DFT results

With DFT-HSE06, we obtain for RhZn7 [Fm-3m] (constrained to the RhPd7 lattice) a calculated bandgap of 0.00 eV.

With PET-OMat-S (machine-learned potential), we obtain for MgRh4ZnGa2 [I-4m2] an E_form of -0.63 eV per atom.

With DFT (LDA), we obtain for S [R-3m] an average DOS within approximately ±0.2 eV of the Fermi level of 0.817 states/eV per atom and an average vF of 4.546 10⁵ m/s.

Calculations on rock-salt RbF (+2% strain along [110], no Poisson relaxation) with HSEsol yield a calculated bandgap of 7.50 eV. In the lab, unstrained RbF (NaCl structure, Fm-3m) shows a band gap of 10.3 eV.

Calculations on ZrFe2Pd9 [P4/mmm] with DFT (LDA) yield a calculated bandgap of 0.00 eV.

Calculations on HfSn3S8 [P3m1] with r2SCAN+D3(BJ) yield a theoretical density of 4.790 g/cm^3, a mean NN distance of 2.559 Å, an a of 3.648 Å, a length of lattice vector c of 23.79 Å and an average of the 6 shortest interatomic distances from the Hf site of 2.540 Å.

With TASK, we obtain for SnGeS4 [P-42c] (constrained to the SnGeSe4 lattice) a hole effective mass (harmonic mean over directions) of 2.998 m_e.

Calculations on PbAuF5 [P-1] with DFT-PBEsol yield a bulk modulus of 11 GPa.

With r2SCAN+D3(BJ), we obtain for Nb3TeI7 [P3m1] (remark: doubtful) a hole effective mass (harmonic mean over directions) of 2.224 m_e.

Calculations on Ti4CuAl5 [P4/mmm] with DFT-HSE06 (remark: doubtful: it includes the strain energy of another functional's geometry) yield an E_form of -0.43 eV per atom.

With DFT-r2SCAN, we obtain for Mg3RuPd2InPb2 [Amm2] a theoretical density of 8.726 g/cm^3, a mean NN distance of 2.796 Å, an a of 3.397 Å, a b of 13.28 Å, a length of lattice vector c of 7.729 Å and an average of the 4 shortest interatomic distances from the Pb site of 2.783 Å.

Calculations on Zr2NiSbP [P63/mmc] (biaxially strained by +3.6% in the (0001) plane) with DFT-PBEsol yield a cell volume per atom of 18.4 Å³/atom.